Computed values

When YPtTiTe5 [P-1] is calculated with r²SCAN+rVV10, the volume is 29.4 Å³/atom.
Measurements on AgInS2 (chalcopyrite, I-42d) find a bulk modulus of 54.1 GPa. We ran r²SCAN on AgInS2 [R3m] and found that its bulk elastic modulus is 70 GPa.
We ran r²SCAN+rVV10 on MnFeSe2I [C2/m] and found that its volume is 26.1 Å³/atom.
We ran r²SCAN on Pd3Ge2O5 [C2/m] and found that its crystallographic density D_x is 8.14 g/cc, its energy above the lowest-energy combination of other phases is 52 meV atom⁻¹ and its DOS at E_F is 0.37 per eV per atom.
We ran rev-vdW-DF2 on C5H4 [Cm] and found that its crystallographic density D_x is 1.40 g/cc.
We ran r²SCAN on WB6 [P-1] and found that its volume is 8.4 Å³/atom.
We ran r²SCAN+rVV10 on CrBi3As [C2/c] (remark: the magnetic order is undecided) and found that its total magnetic moment per atom is 0.00 Bohr magnetons per atom.
When CoCrF7 [C2/m] is calculated with r²SCAN+U+rVV10, the total magnetic moment per atom is 0.00 Bohr magnetons per atom.
We ran r²SCAN+rVV10 on Fe3Sb2 [C2/m] (remark: the magnetic order is undecided) and found that its total magnetic moment per atom is 1.58 Bohr magnetons per atom.
When MgBe8C3N2 [I-4m2] is calculated with r²SCAN+rVV10, the E_form is -0.61 eV atom⁻¹.
We ran r²SCAN on Zr2SiO6 [P-1] and found that its crystallographic density D_x is 5.30 g/cc and its atomization energy per atom is 7.12 eV atom⁻¹.
When Hg2SiSF6 [Fd-3m] is calculated with r²SCAN, the E_form is -2.23 eV atom⁻¹.